Computed values

Task: estimate the HSE06 hybrid DFT result for BaSr3Ga4In4 (Pm).
Answer: density of states within about 0.4 eV of the Fermi energy 0.247 states/eV per atom

Task: estimate the GGA-PBEsol result for Y4AsBiSb2 (Cmmm).
Answer: density of states within about 0.4 eV of the Fermi energy 0.188 states/eV per atom, Voigt–Reuss–Hill shear modulus 39.17 GPa, E_VRH 98.54 GPa, highest Γ-point phonon frequency of the simulation cell 187.6 cm^-1, E_mix (ref. Y4AsSb3 and Y4AsBi3, both Cmmm) -7.453 meV/atom and νH 0.258

Task: estimate the GGA-PBEsol result for Zn4OTe2S (P-42m).
Answer: density of states within about 0.4 eV of the Fermi energy 0.151 states/eV per atom and E_mix (ref. Zn4OS3 and Zn4OTe3, both P-43m) 42.81 meV/atom

Q: What does HSE06 hybrid DFT give for W3Zn2CdGa6 (Fmmm)?
A: The density of states within about 0.4 eV of the Fermi energy is 0.081 states/eV per atom.

Q: What does r2SCAN meta-GGA give for Mg2Pd2Al (C2/m)?
A: The density of states within about 0.4 eV of the Fermi energy is 0.340 states/eV per atom.

Q: What does HISS give for RhZnAl4 (I41/amd)?
A: The density of states within about 0.4 eV of the Fermi energy is 0.308 states/eV per atom.

Q: What does MS-PBEl give for Sc2ZrPdPt2 (C2/c) (+2% biaxial strain in the (001) plane, other dimensions held)?
A: The density of states within about 0.4 eV of the Fermi energy is 0.509 states/eV per atom.

Q: What does HISS give for HfTa2W3C6 (P4/mmm) (on the lattice of HfTa2Nb3C6)?
A: The density of states within about 0.4 eV of the Fermi energy is 0.310 states/eV per atom.

Task: estimate the r²SCAN+D3(BJ)-ATM result for 4Hb-TaS2 (-1% biaxial strain in the (0001) plane).
Answer: density of states within about 0.4 eV of the Fermi energy 0.500 states/eV per atom, elastic strain energy 3.098 meV/atom and average in-plane stress (σxx + σyy)/2 (tensile > 0) -2.612 GPa

Task: estimate the vdW-DF-C09 result for NbPd2 (C2/m).
Answer: density of states within about 0.4 eV of the Fermi energy 0.623 states/eV per atom

Q: What does r2SCAN meta-GGA give for AgSn2Bi3 (Cc)?
A: The density of states within about 0.4 eV of the Fermi energy is 0.184 states/eV per atom.

Task: estimate the r2SCAN meta-GGA result for CaAg3Ga2 (Cmmm).
Answer: density of states within about 0.4 eV of the Fermi energy 0.335 states/eV per atom

Q: What does HSE06 hybrid DFT give for Hf4S5Te3 (P3m1) (on the lattice of Ti4S5Te3)?
A: The density of states within about 0.4 eV of the Fermi energy is 0.217 states/eV per atom.

Q: What does DFT-LDA give for Ti2WMoS2Se6 (Pmm2) (+2% biaxial strain in the (010) plane, other dimensions held)?
A: The density of states within about 0.4 eV of the Fermi energy is 0.613 states/eV per atom.

Q: What does HSEsol give for V5Co (P2/m)?
A: The density of states within about 0.4 eV of the Fermi energy is 0.623 states/eV per atom.

Q: What does r2SCAN meta-GGA give for ZrAg4 (I4/m)?
A: The density of states within about 0.4 eV of the Fermi energy is 0.450 states/eV per atom.